Calculated properties

[Boltzmann equation in PET-MAD, on a structure that the potential relaxed and DFT didn't] Al1 Cs2 In1 Te4 (C2/c), temperature: 300: share of the lattice thermal conductivity that is tunnelling between modes at 300 K by the Boltzmann equation in a learned potential = 34.31 %, share of the heat-carrying phonons' scattering that is by four-phonon collisions at 300 K by the Boltzmann equation in a learned potential = 12.5 %, free path beyond which half of the heat is carried at 300 K by the Boltzmann equation in a learned potential = 22.6 nm, lattice thermal conductivity along a at 300 K by the Boltzmann equation in a learned potential = 0.33 W/(m K), lattice thermal conductivity along b at 300 K by the Boltzmann equation in a learned potential = 0.31 W/(m K), lattice thermal conductivity along c at 300 K by the Boltzmann equation in a learned potential = 0.21 W/(m K)